First-principles data

- orthorhombic BiFeO3: HSE06 theoretical E_gap 2.9 eV